crystal; system; theory; remark; ¹⁷O QCC (C_Q) [MHz]
amorphous InGaZnO4 with a low mass density of 4.75 g cm⁻³; "O atom (bonded to 2 In and 1 Zn; 3.71 Å from the defect) at interstitial H (charge +1; as a hydroxyl; nearest metals Ga at 2.5 Å, In at 2.8 Å, In at 2.9 Å, In at 3.0 Å and In at 3.0 Å)"; HSE06 on r2SCAN geometries; "such values missed their lab check; a learned potential made the glass; includes a lasting rearrangement of the glass; the sign means little, as η is near 1"; -3.89